[DFT (r2SCAN)] amorphous Si–Te–Se (39 at.% Si, 54 at.% Te and 7 at.% Se) (remark: a learned potential made the glass): ε(0) = 9.18
[DFT (r2SCAN)] amorphous Si-Al-B-O-N (cation ratio Si:Al:B = 66:22:12, N/(N+O) = 0.42) (remark: a learned potential made the glass): ε(0) = 6.23
[DFT (r2SCAN)] amorphous Hf-Al-O-N (cation ratio Hf:Al = 87:13, N/(N+O) = 0.26) (remark: a learned potential made the glass): ε(0) = 22.2
[DFT (r2SCAN)] amorphous In–Ge–Te–Se (20 at.% In, 9 at.% Ge, 31 at.% Te and 40 at.% Se) (remark: a learned potential made the glass): ε(0) = 21.6
[DFT (r2SCAN)] amorphous HfZrLaOx (Hf:Zr:La = 42:30:28) (remark: a learned potential made the glass): ε(0) = 21.5
[DFT (r2SCAN)] amorphous Si-Al-O-N (cation ratio Si:Al = 78:22, N/(N+O) = 0.35) (remark: a learned potential made the glass): ε(0) = 6.30
[DFT (r2SCAN)] amorphous Ge–Te–Se (20 at.% Ge, 74 at.% Te and 6 at.% Se) (remark: a learned potential made the glass): ε(0) = 25.6
[DFT (r2SCAN)] amorphous boron aluminum oxide (Al/(B+Al) = 0.47) (remark: a learned potential made the glass): ε(0) = 5.63
[DFT (r2SCAN)] amorphous Sb–Se–S (5 at.% Sb, 11 at.% Se and 84 at.% S) (remark: a learned potential made the glass): ε(0) = 6.09
[DFT (r2SCAN)] amorphous SiTiNaOx (Si:Ti:Na = 71:17:12) (remark: a learned potential made the glass): ε(0) = 5.54
[DFT (r2SCAN)] amorphous zinc gallium indium oxide (Zn0.67Ga0.25In0.08O1.165) (remark: a learned potential made the glass): ε(0) = 12.9
[DFT (r2SCAN)] amorphous SnAlSiOx (Sn:Al:Si = 65:19:16) (remark: a learned potential made the glass): ε(0) = 11.7